| crystal | theory | remark | result |
|---|---|---|---|
| single K atom on suspended single-layer 1H-NbS2 with one V_S in the top face | rev-vdW-DF2 | not checked against measurements | penetration barrier from above, relative to the landing site 5.97 eV; out-of-plane diffusion barrier across the sheet from the bottom side, from the landing site 6.01 eV |
| one Al atom on free-standing nanoporous graphene with a F-terminated one-ring pore (6 C atoms removed, 6 rim atoms each bonded to one F) | r²SCAN+rVV10 | not checked against measurements; a trap on the path costs more to leave | through-sheet diffusion barrier from where the atom lands 0.37 eV |
| Sb single atom + 21.8° 5/7 tilt GB (N-N bonds) in free-standing h-BN monolayer | r²SCAN+rVV10 | not checked against measurements | penetration barrier from above, relative to the landing site 4.11 eV; out-of-plane diffusion barrier across the sheet from the bottom side, from the landing site 4.11 eV |
| one Co atom on free-standing pristine monolayer InSe | HSE06+rVV10 on r²SCAN+rVV10 geometries | not checked against measurements; a trap on the path costs more to leave | through-sheet diffusion barrier from where the atom lands 0.54 eV |
| one Ti atom on free-standing monolayer 1H-WS2 with two neighbouring empty S columns | HSE06+rVV10 on r²SCAN+rVV10 geometries | not checked against measurements; assumes that the spin changes freely; leaving the opening costs more | through-sheet diffusion barrier from where the atom lands 2.95 eV |
| isolated W atom on substrate-free 1H-WSe2 single layer with a through-thickness Se divacancy, one Se atom missing from each face at the same lateral site | rev-vdW-DF2 on r²SCAN+rVV10 geometries | not checked against measurements; assumes that the spin changes freely; leaving the opening costs more | through-sheet diffusion barrier from where the atom lands 2.06 eV |
| single Na adatom on freestanding graphene with a trivacancy (V3) | HSE06+rVV10 on r²SCAN+rVV10 geometries | not checked against measurements | through-sheet diffusion barrier from where the atom lands 1.95 eV |
| one Sb atom on free-standing monolayer 1T-HfSe2 with two Se vacancies, one in each face and as close as they can be | HSE06+rVV10 on r²SCAN+rVV10 geometries | not checked against measurements; may not be converged; the empty opening is metastable; leaving the opening costs more | through-sheet diffusion barrier from where the atom lands 1.77 eV |
| one Sb atom on suspended single-layer 1H-MoS2 with one O substituting for S on the upper side | rev-vdW-DF2 on r²SCAN+rVV10 geometries | not checked against measurements; assumes that the spin changes freely | penetration barrier from above, relative to the landing site 6.00 eV; out-of-plane diffusion barrier across the sheet from the bottom side, from the landing site 6.02 eV |
| one Bi atom on free-standing graphene with a single C vacancy | HSE06+rVV10 on r²SCAN+rVV10 geometries | not checked against measurements | through-sheet diffusion barrier from where the atom lands 7.16 eV |
| one Fe atom on free-standing pristine monolayer GaSe | RPBE on r²SCAN+rVV10 geometries | not checked against measurements; a trap on the path costs more to leave | through-sheet diffusion barrier from where the atom lands 0.09 eV |
| single Ru atom on suspended 1H-MoS2 monolayer with a nearest opposite-face pair of S vacancies at 6% biaxial tension | r²SCAN+rVV10 | not checked against measurements; assumes that the spin changes freely; leaving the opening costs more | through-sheet diffusion barrier from where the atom lands 0.49 eV; Eb for penetration through the sheet, from the most stable site 0.57 eV |
| single Ag atom on unsupported 1H-phase MoS2 monolayer with a Mo vacancy and three of the S atoms bonded to it also missing, cut from the upper face | HSE06+rVV10 on r²SCAN+rVV10 geometries | not checked against measurements; leaving the opening costs more | penetration barrier from above, relative to the landing site 0.33 eV; out-of-plane diffusion barrier across the sheet from the bottom side, from the landing site 0.29 eV |
| isolated Ta atom on substrate-free 1H-WSe2 single layer with a through-thickness Se divacancy, one Se atom missing from each face at the same lateral site | r²SCAN+rVV10 | not checked against measurements; leaving the opening costs more | through-sheet diffusion barrier from where the atom lands 2.16 eV |
| single Mo atom on suspended single-layer 1T-TiS2 with one V_S in the top face | HSE06+rVV10 on r²SCAN+rVV10 geometries | not checked against measurements; a trap on the path costs more to leave; assumes that the spin changes freely | penetration barrier from above, relative to the landing site 0.46 eV; out-of-plane diffusion barrier across the sheet from the bottom side, from the landing site 0.85 eV |
| one Ni atom on unsupported monolayer h-BN with one missing N atom | RPBE on r²SCAN+rVV10 geometries | not checked against measurements; leaving the opening costs more | penetration barrier from above, relative to the landing site 2.79 eV; out-of-plane diffusion barrier across the sheet from the bottom side, from the landing site 2.79 eV |
| single Pt atom on freestanding 1T-TiS2 monolayer with two S vacancies at nearest sites on opposite faces | HSE06+rVV10 on r²SCAN+rVV10 geometries | not checked against measurements; the empty opening is metastable | through-sheet diffusion barrier from where the atom lands 0.90 eV |
| one Ag atom on free-standing graphene with a divacancy whose 4 rim atoms are replaced by O | HSE06+rVV10 on r²SCAN+rVV10 geometries | not checked against measurements | through-sheet diffusion barrier from where the atom lands 2.06 eV |
| one Pb atom on free-standing monolayer 1H-WS2 with one S vacancy in the upper face | rev-vdW-DF2 on r²SCAN+rVV10 geometries | not checked against measurements; assumes that the spin changes freely | penetration barrier from above, relative to the landing site 8.51 eV; out-of-plane diffusion barrier across the sheet from the bottom side, from the landing site 6.75 eV |
| one Cr atom on free-standing nanoporous graphene with a pore made by removing one carbon hexagon, its 6 rim atoms replaced by N | r²SCAN+rVV10 | not checked against measurements; the atom falls into the opening, which then holds it; leaving the opening costs more | through-sheet diffusion barrier from where the atom lands 0.00 eV |
| Au adatom on freestanding 1T-PtSe2 (monolayer) with an isolated Pt vacancy | r²SCAN+rVV10 | not checked against measurements; a trap on the path costs more to leave; leaving the opening costs more; this method shows no barrier at that structure | penetration barrier from above, relative to the landing site -0.02 eV |
| one V atom on free-standing pristine monolayer 1H-MoSe2 | RPBE on r²SCAN+rVV10 geometries | not checked against measurements; the top is a crossing of two electronic states; a trap on the path costs more to leave; assumes that the spin changes freely | through-sheet diffusion barrier from where the atom lands 1.02 eV |
| single-atom K on a suspended graphene monolayer with a 21.8° misorientation tilt grain boundary built from pentagons and heptagons | RPBE on r²SCAN+rVV10 geometries | not checked against measurements | through-sheet diffusion barrier from where the atom lands 13.01 eV |
| one Cu atom on free-standing monolayer 1H-MoSe2 with two neighbouring empty Se columns | r²SCAN+rVV10 | not checked against measurements; leaving the opening costs more | through-sheet diffusion barrier from where the atom lands 1.31 eV |
| one Mn atom on suspended single-layer 1H-TaS2 with one O substituting for S on the upper side | RPBE on rev-vdW-DF2 geometries | not checked against measurements; assumes that the spin changes freely | penetration barrier from above, relative to the landing site 2.91 eV; out-of-plane diffusion barrier across the sheet from the bottom side, from the landing site 3.01 eV |
| one Ni atom on suspended single-layer 1H-MoTe2 with one O substituting for Te on the upper side | RPBE on r²SCAN+rVV10 geometries | not checked against measurements | penetration barrier from above, relative to the landing site 0.51 eV; out-of-plane diffusion barrier across the sheet from the bottom side, from the landing site 0.78 eV |
| one cobalt atom on an unsupported, defect-free monolayer of 1T-ZrS2 | r²SCAN+rVV10 | not checked against measurements; assumes that the spin changes freely | through-sheet diffusion barrier from where the atom lands 2.20 eV |
| single Hf atom on unsupported graphene with a 5-7-7-5 Stone-Wales defect | RPBE on r²SCAN+rVV10 geometries | not checked against measurements | through-sheet diffusion barrier from where the atom lands 3.34 eV |
| one Na atom on free-standing monolayer 1T-PtS2 with one S vacancy in the upper face | r²SCAN+rVV10 | not checked against measurements | penetration barrier from above, relative to the landing site 3.39 eV; out-of-plane diffusion barrier across the sheet from the bottom side, from the landing site 3.29 eV |
| single aluminum adatom on suspended monolayer MoTe2 (1H polytype) without defects | RPBE on r²SCAN+rVV10 geometries | not checked against measurements; a trap on the path costs more to leave | through-sheet diffusion barrier from where the atom lands 1.54 eV |
| one strontium atom on an unsupported, defect-free monolayer of InSe | HSE06+rVV10 on r²SCAN+rVV10 geometries | not checked against measurements; may not be converged; a trap on the path costs more to leave | through-sheet diffusion barrier from where the atom lands 0.74 eV |
| one molybdenum atom on an unsupported, defect-free monolayer of 1T-HfS2 | RPBE on r²SCAN+rVV10 geometries | not checked against measurements | through-sheet diffusion barrier from where the atom lands 2.60 eV |